DFT-r2SCAN predicts that KIrS<sub>2</sub>(11-20) surface [R3m] (film thickness 16.6 Å) has a mean distance to the closest neighbouring atom of 2.531 Å, a slab thickness d between the centres of the outermost atoms of 16.08 Å and a minimum nearest-neighbour distance of 2.251 Å. DFT-PBEsol predicts that L21 ScPd<sub>2</sub>Ga(110) surface (film thickness 11.1 Å) has a surface formation energy of 1.35 J/m^2. DFT-PBEsol gives ordered ZnTe<sub>0.2</sub>S<sub>0.4</sub>Se<sub>0.4</sub> [P1] an avg. distance from Te to its 4 NNs of 2.591 Å. DFT-r2SCAN predicts that N replacing O (N<sub>O</sub>) (1-fold site) in CuSeO<sub>4</sub> (copper selenate) [Pnma] (1/32 substitution) has a density of electronic states g(E) within roughly 0.4 eV on either side of the Fermi level of 0.109 states/eV per atom, an electron spin polarization in an energy window around E<sub>F</sub> of -90.97 %, a total spin moment per cell of 9 Bohr magnetons and a maximum spin magnetic moment on a single atom of 0.836 Bohr magnetons. DFT-PBEsol gives neutral antisite Ga on the Cu sublattice (Ga<sub>Cu</sub>) (4-fold site) in YCu<sub>2</sub>Ga<sub>2</sub> [P4/nmm] (vs. pure elements, 30 atoms/cell) a ΔE<sub>f</sub> of -0.50 eV. SCAN+rVV10 gives TiVSn [I4/mmm] (remark: doubtful: it includes the strain energy of another functional's geometry) a formation energy from the elements of -0.29 eV atom⁻¹. DFT-r2SCAN predicts that SnSi6C7 [R3] has a formation energy from the elements of -0.17 eV atom⁻¹. MACE-MPA-0 (machine-learned potential) predicts that Sr<sub>3</sub>PtAl<sub>3</sub>Sn<sub>2</sub> [P-62m] has a mean atomic volume of 25.7 A^3/atom.